Simulation summary

According to RPBE//rev-vdW-DF2, the SiH3SiHSiH3–H bond-breaking step Si3H8* → SiH3SiHSiH3* + H* on Si-terminated Mo3Si(110) with 3.0 CO nm⁻² preadsorbed (slab area 1.35 × 10⁻¹⁴ cm² per cell) (remark: it may split as it lands) has an ETS − EIS, with the adsorbed reactant as initial state of 0.53 eV.

According to RPBE//rev-vdW-DF2, the reaction CH3C(C)CH2* → CH3C(C)CH* + H* on Al/Ru-terminated RuAl(110) has an ETS − EIS, with the adsorbed reactant as initial state of 0.68 eV.

According to optB88-vdW//rev-vdW-DF2, the H2* → 2H* step on Ir(111) precovered with N,N'-dimethylacetamidinate (Me-amd) at 2.5 per nm² (1.61 nm² cell, Me-amd: N,N'-dimethylacetamidinate) (remark: the same calculation in rev-vdW-DF2 missed its lab check on clean surfaces' barriers; the saddle is mainly another motion than the bond's breaking) has an ETS − EIS, with the adsorbed reactant as initial state of 0.26 eV, a reverse barrier height, Eb,rev, from products at infinite separation on the surface of 1.04 eV and a saddle-point energy with respect to the gaseous reactant of 0.13 eV.

According to RPBE//rev-vdW-DF2, the elementary step AlH3* + * → AlH2* + H* on NiAl(100) with Al termination has an ETS − EIS, with the adsorbed reactant as initial state of 0.39 eV and a saddle-point energy with respect to the gaseous reactant of -1.99 eV.

At the r2SCAN+rVV10//rev-vdW-DF2 level, the dissociation of adsorbed CH3CH2I into adsorbed CH3CHI and H on the Rh(111) surface precovered with 1.9 MeCp ligands per nm² (slab area 1.57 × 10⁻¹⁴ cm² per cell) (remark: the same calculation in rev-vdW-DF2 missed its lab check on clean surfaces' barriers; only an estimate, as no saddle converged; the slab's lower magnetic state isn't used; further bonds break past the saddle; the top lies below the separated reactants or products) shows an ETS − EIS, with the adsorbed reactant as initial state of 0.29 eV.

According to optB88-vdW//rev-vdW-DF2, the surface reaction SiH4_ads → SiH3_ads + H_ads on Ru(0001) with 11.8 × 10¹⁴ cm⁻² of preadsorbed F (slab area 1.02 × 10⁻¹⁴ cm² per cell) (remark: the same calculation in rev-vdW-DF2 missed its lab check on clean surfaces' barriers; the barrier may be too high, as the path starts above the reactants' lowest state; the layer rearranges into a higher form than its reference, and a lower one may exist; a lower path, on which other bonds change too, may exist; the barrier may be too low, as DFT didn't follow the whole path) has an ETS − EIS, with the adsorbed reactant as initial state of 0.89 eV.

According to RPBE//rev-vdW-DF2, the reaction NiCp(NO)* → Ni(Cp)* + NO* on Ni-terminated δ-Ni2Si(100) (axes b < a < c) precovered with 7.6 H per nm² (slab area 1.05 × 10⁻¹⁴ cm² per cell) (remark: the layer rearranges into a higher form than its reference, and a lower one may exist) has an ETS − EIS, with the adsorbed reactant as initial state of 0.55 eV, a saddle-point energy with respect to the gaseous reactant of -0.27 eV and a transition-state energy relative to that on the clean surface, both referenced to the gas phase of 0.63 eV.

At the r2SCAN+rVV10//rev-vdW-DF2 level, the reaction MoO(OH)I2* → MoOI2* + OH* on Mo(111) (remark: the same calculation in rev-vdW-DF2 missed its lab check) shows an ETS − EIS, with the adsorbed reactant as initial state of 0.40 eV.

According to r2SCAN+rVV10//rev-vdW-DF2, H elimination from adsorbed cyclo[CH(SiH)CHCHCHCH] to cyclo[CH(Si)CHCHCHCH]* and H* on the tetragonal MoSi2(110) surface terminated by both Mo and Si (remark: the same calculation in rev-vdW-DF2 missed its lab check) has an ETS − EIS, with the adsorbed reactant as initial state of 0.67 eV.

According to optB88-vdW//rev-vdW-DF2, the reaction Al(CH3)Br* → Al(CH3)* + Br* on Al-terminated D023-ZrAl3(110) (remark: the same calculation in rev-vdW-DF2 missed its lab check) has an ETS − EIS, with the adsorbed reactant as initial state of 0.07 eV.

According to RPBE//rev-vdW-DF2, the elementary step HN(CH3)2* + * → N(CH3)2* + H* on Ni2Al3(10-11) with Al termination has an ETS − EIS, with the adsorbed reactant as initial state of 0.85 eV and a saddle-point energy with respect to the gaseous reactant of 0.18 eV.

According to rev-vdW-DF2, the HfSi(210) surface reaction SiFI* → SiF* + I* (Si-terminated slab, cell edges b < c < a) (remark: this method missed its lab check) has an ETS − EIS, with the adsorbed reactant as initial state of 0.38 eV.

According to r2SCAN+rVV10//rev-vdW-DF2, the reaction Ni(iPr-amd)2* → Ni(CH3CH(CH3)NC(CH2)NCH(CH3)CH3)(iPr-amd)* + H* on Ni/Si-terminated NiSi(111) precovered with 1.3 N(CH3)2 per nm² (1.54 nm² cell, iPr-amd: N,N'-diisopropylacetamidinate) (remark: the same calculation in rev-vdW-DF2 missed its lab check on clean surfaces' barriers; the layer rearranges into a higher form than its reference, and a lower one may exist) has an ETS − EIS, with the adsorbed reactant as initial state of 1.17 eV.

According to RPBE//rev-vdW-DF2, the reaction TiCpCl3* → TiCpCl2* + Cl* on Al-terminated γ-TiAl(110) precovered with 7.3 CH3 per nm² (slab area 1.37 × 10⁻¹⁴ cm² per cell) (remark: the surface itself rearranges; may include the slab's own magnetism; the layer rearranges into a lower form than its reference; counts from the reactant's rearranged layer; the reactant is unbound in this method, so this means little) has an ETS − EIS, with the adsorbed reactant as initial state of 1.65 eV.